Computed values

GGA-PBEsol predicts that neutral oxygen at an interstitial site in InPd4La2Ge3 (P-4m2, #115) (30-atom cell) has an electronic density of states near the Fermi level (within about 0.4 eV) of 0.515 states/eV per atom. GGA-PBEsol gives the (11-20) surface plane of SnAlTi4C2 (P-6m2, #187) (6.2 Å film) a work function of 3.53 eV. MACE-MPA-0 (machine-learned potential) gives the (110) surface of CrRh (P4/mmm) (7.4 Å film) a surface energy γ of 2.24 J m-2. GGA-PBEsol gives the (0001) surface plane of Fe4Mn (R-3m, #166) (8.0 Å film) a net magnetic moment μ of 1.96 μB per atom. r²SCANh predicts that Ni2GeO4 (I4_1/amd, #141) has a calculated largest eigenvalue gap in the neighborhood of the Fermi level of 3.303 eV, a calculated highest occupied to lowest unoccupied eigenvalue gap of 3.303 eV and a maximum spin magnetic moment on a single atom of 1.703 μB. In the lab, Ni2GeO4 (spinel, Fd-3m) shows an ordered moment of 2.2 μB (for Ni, neutron diffraction). DFT-LDA gives a vanadium dopant on a silicon site (site 1 of 3) in GeSi5C5Sn (P3, #143) (1 in 15) a net spin magnetisation per cell of 1 μB and a maximum spin magnetic moment on a single atom of 0.855 μB. BEEF-vdW gives a manganese dopant on a copper site in delafossite InCuO2 (1 in 7) a substitution energy E_sub of -0.34 eV. DFT-LDA gives a lutetium dopant on an yttrium site (site 2 of 2) in Y4SrSe5 (R-3m, #166) (25% Lu) an electronic density of states near the Fermi level (within about 0.4 eV) of 0.422 states/eV per atom. optB86b-vdW gives a neutral Pt vacancy (site 3 of 3) in La2Pt4AlGe3 (P-4m2) (30-atom cell, from the pure elements) (remark: doubtful: it includes the strain energy of another functional's geometry) a ΔE_f of 2.67 eV. HSE predicts that the (010) surface plane of AlScO3 (P2_1/m, #11) (6.5 Å film) has a calculated band gap of 4.94 eV. GGA-PBEsol predicts that Mn2V2Cr3Ru (Pmmm) (remark: doubtful) has an average distance from Mn to its 8 nearest neighbors of 2.485 Å. PBEsol+DMFT gives NbTa2Hf3C6 (P-3m1, #164) a largest persistent d-electron local moment in the paramagnet of 0.026 μB and a largest instantaneous d-shell moment m_inst of 1.648 μB. r²SCAN gives CuCo3Nb2 (Ama2, #40) a net magnetic moment μ of 1.00 μB per atom. HSE predicts that the (001) surface plane of Ca2NH (Fd-3m, #227) (12.5 Å film) has a CBM depth below vacuum of 1.22 eV. B3PW91 gives Mg2AlGa3Te8 (C2) a calculated band gap of 2.71 eV. GGA-PBEsol gives Ga substituting for Ni in Na2NiFeF7 (Imma) (1 in 4) (remark: not the ground state) a net spin magnetisation per cell of 25 μB and a maximum spin magnetic moment on a single atom of 3.918 μB.